Computed values

Zn3SiGe2P6 (C2) by B3LYP → bulk modulus B 76 GPa
ordered Zn0.25Cd0.75Te0.75S0.25 (Cm) by PET-MAD-S 1.6 (machine-learned potential) → bulk modulus B 44 GPa
Ti2SiC (R3m) by HSE06 → bulk modulus B 178 GPa
ordered TiPdZnIn0.5Al0.5 (P-4m2) by PET-OMat-S (machine-learned potential) → bulk modulus B 119 GPa